[r²SCAN shifted to the HSE06 gap] Sr3SbBO3 (P63/mmc): n_∞ = 2.20, ion-clamped dielectric constant = 4.86, RI at 589 nm = 2.39, birefringence in the long-wavelength limit = 0.025, Δn(589 nm) = 0.066, V_d = 7.3
[HSE06 hybrid DFT] BaSrCrAmO6 (C2/c): maximum absolute site-projected moment within Am spheres = 4.03 μB, maximum absolute site-projected moment within Cr spheres = 2.42 μB
[r2SCAN meta-GGA] Pd3Au3Al2 (P-62m): unscreened Drude plasma energy = 6.23 eV, smallest principal Drude plasma energy ħω_p = 5.86 eV, LSPR quality factor −ε′/ε″ (λ = 633 nm) = 0.73, fraction of incident sunlight absorbed by an opaque specimen = 34 %, daylight transmission at 10 nm thickness = 42 %, spectral width of the hyperbolic regime = 0.00 eV
[r2SCAN meta-GGA] GdGa (Cmcm): μ_0M_s = 1.83 T, spin polarisation at the Fermi level = -16 %